First-principles data

r2SCAN predicts that Zr3HfC4 in Pm-3m has a mean atoms-in-molecules (AIM) charge on Hf of 2.05 e, a mean atoms-in-molecules (AIM) charge on Zr of 2.00 e and a mean atoms-in-molecules (AIM) charge on C of -2.02 e. r2SCAN predicts that Ru3Er2Si5 in Ibam has a ρ of 8.09 g cm⁻³. r2SCAN gives Ca2La2Zn3 in R-3m a bare intraband plasma frequency ħω_p of 2.09 eV, a lowest of the three principal unscreened plasma energies of 1.53 eV, a lowest plasmon energy of 11.28 eV, a LSPR quality factor −ε′/ε″ (λ = 633 nm) of 0.40, a solar absorptance α_s (opaque) of 41 % and a visible light transmittance of a 10 nm film of 32 %. r2SCAN+rVV10 predicts that BiLa6As5 in C2/m has a CIE L* of 64, an a* value of 3, a color parameter b* of -3 and a chroma in the CIE L*a*b* colour space of 4. r2SCAN predicts that Y5Ru4Pd in P4/mmm has a bulk elastic modulus of 114 GPa. r2SCAN shifted to the HSE06 gap gives AcPa2NpO8 in I-4m2 a n(0) of 2.62, a high-frequency dielectric constant of 6.84, an optical constant n at 589 nm of 1.73, a Δn (long-wavelength limit) of 0.128, a double refraction for 589 nm light of 0.171 and a direct absorption onset at α = 1 μm⁻¹ of 1.13 eV. r2SCAN predicts that BaBeNpS4 in P21/m has an effective mass of electrons of 14.00 m_0. r2SCAN+rVV10 gives C4H6O6Zn in P21/c an elastic tensor component C44 of 29.6 GPa, an elastic tensor component C55 of 16.0 GPa, an elastic tensor component C66 of 11.8 GPa, an elastic tensor component C15 of -3.4 GPa, an elastic tensor component C25 of -3.5 GPa and an elastic tensor component C35 of -34.1 GPa.